Task: estimate the DFT-r2SCAN result for a (11-20)-oriented surface of V-Cu compound VCu2 in P6/mmm (film thickness 8.3 Å).
Answer: E_surf 2.4 J m⁻²

Q: What does CHGNet 0.3.0 (machine-learned potential) give for the (010) surface of Ca2NiWO6 in P21/c (11.0 Å film)?
A: The E_surf is 1.0 J m⁻².

Q: What does DFT-PBEsol give for the (010) Zr8N2O surface in C2/m (film thickness 11.5 Å)?
A: The E_surf is 2.2 J m⁻².

Q: What does DFT-HSE06 give for the (110) Cd2OSe surface in Cmc2_1 (film thickness 10.8 Å) (remark: doubtful: it includes the strain energy of another functional's geometry)?
A: The E_surf is 0.4 J m⁻².

Task: estimate the DFT-r2SCAN result for the (100) surface of NbW3Mo6 in P21/m (14.9 Å film).
Answer: E_surf 3.4 J m⁻²

Q: What does HISS give for the (101) La2Zr2O5Te2 surface in I4/mmm (film thickness 12.2 Å) (remark: doubtful: it includes the strain energy of another functional's geometry)?
A: The E_surf is 0.8 J m⁻².

Q: What does DFT-PBEsol give for the (100) triclinic CuWO4 surface in P-1 (film thickness 13.9 Å) (remark: not the ground state; doubtful)?
A: The E_surf is 2.8 J m⁻².

Task: estimate the DFT-r2SCAN result for the (001) pyrite-type PbO2 surface in Pa-3 (film thickness 10.8 Å).
Answer: E_surf 1.1 J m⁻²

Task: estimate the DFT (LDA) result for a (001)-oriented surface of AmP (americium phosphide) in Fm-3m (film thickness 14.0 Å).
Answer: E_surf 1.0 J m⁻²

Task: estimate the DFT-HSE06 result for the (10-10) surface of LaIrSb in P-62m (12.9 Å film) (remark: doubtful: it includes the strain energy of another functional's geometry).
Answer: E_surf 0.9 J m⁻²

Q: What does PET-OMAD-S (machine-learned potential) give for a (101)-oriented surface of Pt-Pd-Al compound PtPd2Al in I4/mcm (film thickness 11.1 Å)?
A: The E_surf is 1.6 J m⁻².

Task: estimate the N12-SX result for a (100)-oriented surface of KLi2F3 (potassium lithium fluoride) in I4/mmm (film thickness 9.4 Å) (remark: doubtful: it includes the strain energy of another functional's geometry).
Answer: E_surf 0.5 J m⁻²

Q: What does DFT-HSE06 give for a (0001)-oriented surface of Hf-Zr-In compound Hf3ZrIn3 in P6_3/m (film thickness 12.5 Å) (remark: doubtful: it includes the strain energy of another functional's geometry)?
A: The E_surf is 1.3 J m⁻².

Task: estimate the DFT-r2SCAN result for the (10-11) mu-Ta6Fe7 surface (film thickness 12.3 Å).
Answer: E_surf 3.0 J m⁻²

Q: What does DFT-HSE06 give for a (010)-oriented surface of Mg-Rh-Sn compound Mg5Rh6Sn in Cmmm (film thickness 13.1 Å) (remark: doubtful: it includes the strain energy of another functional's geometry)?
A: The E_surf is 1.7 J m⁻².

Task: estimate the DFT-PBEsol result for a (100)-oriented surface of Pb2FeTaO6 (lead iron tantalum oxide) in I4/m (film thickness 11.2 Å) (remark: not the ground state; doubtful: the cells may differ in a second way, such as a distortion that only some of them made, so their differences needn't come from the stated change).
Answer: E_surf 0.9 J m⁻²

Task: estimate the DFT-HSE06 result for the (010) surface of TiMo11 in Cmmm (6.6 Å film) (remark: doubtful: it includes the strain energy of another functional's geometry).
Answer: E_surf 3.4 J m⁻²

Task: estimate the DFT-HSE06 result for the (100) In2PAs surface in Pmn2_1 (film thickness 8.5 Å).
Answer: E_surf 0.6 J m⁻²

Q: What does HSEsol give for the (110) surface of Ta3Mo4Cr in P4/mmm (8.9 Å film) (remark: doubtful: it includes the strain energy of another functional's geometry)?
A: The E_surf is 3.2 J m⁻².

Task: estimate the PET-OMat-S (machine-learned potential) result for the (100) surface of WNiAl in Cmmm (8.1 Å film).
Answer: E_surf 2.2 J m⁻²

Task: estimate the DFT-HSE06 result for a (110)-oriented surface of Ni-Zn-Al compound Ni3ZnAl2 in P4/mmm (film thickness 6.1 Å) (remark: doubtful: it includes the strain energy of another functional's geometry).
Answer: E_surf 1.6 J m⁻²

Q: What does DFT-PBEsol give for the (111) AuCu3-type UIr3 surface (film thickness 6.9 Å)?
A: The E_surf is 2.4 J m⁻².

Task: estimate the DFT-HSE06 result for a (110)-oriented surface of Nb2O3 (niobium oxide) in C2/c (film thickness 8.8 Å) (remark: doubtful: it includes the strain energy of another functional's geometry).
Answer: E_surf 1.8 J m⁻²

Q: What does DFT-r2SCAN give for the (001) surface of CoAsTe in P213 (11.8 Å film)?
A: The E_surf is 0.9 J m⁻².

Q: What does r2SCAN+D3(BJ) give for a (100)-oriented surface of CsNaPtAs2 (cesium sodium platinum arsenide) in Cmcm (film thickness 13.6 Å) (remark: doubtful: it includes the strain energy of another functional's geometry)?
A: The E_surf is 0.5 J m⁻².

Task: estimate the LDA (VWN) result for the (10-10) Fr3OI surface in P6_3/mmc (film thickness 14.1 Å) (remark: doubtful: it includes the strain energy of another functional's geometry).
Answer: E_surf 0.1 J m⁻²

Q: What does DFT-HSE06 give for the (101) La3Cu4P4O2 surface in I4/mmm (film thickness 11.8 Å) (remark: doubtful: it includes the strain energy of another functional's geometry)?
A: The E_surf is 1.1 J m⁻².

Task: estimate the SevenNet-0 (machine-learned potential) result for the (001) CuZn2P2O8 surface in P-1 (film thickness 12.3 Å).
Answer: E_surf 0.2 J m⁻²

Task: estimate the DFT-HSE06 result for the (11-20) Zr4GaPN2 surface in P-6m2 (film thickness 6.6 Å) (remark: doubtful: it includes the strain energy of another functional's geometry).
Answer: E_surf 1.9 J m⁻²

Task: estimate the HSE12 result for a (101)-oriented surface of Sc-Hf-Ru compound Sc2HfRu3 in P4/mmm (film thickness 9.1 Å) (remark: doubtful: it includes the strain energy of another functional's geometry).
Answer: E_surf 2.5 J m⁻²

Task: estimate the DFT-r2SCAN result for a (10-10)-oriented surface of Mg-Y-Ir-Pt compound Mg3Y3IrPt2 in P-62m (film thickness 18.9 Å).
Answer: E_surf 1.2 J m⁻²

Q: What does TM give for a (10-10)-oriented surface of kotulskite (PdTe) (film thickness 14.4 Å) (remark: doubtful: it includes the strain energy of another functional's geometry)?
A: The E_surf is 0.6 J m⁻².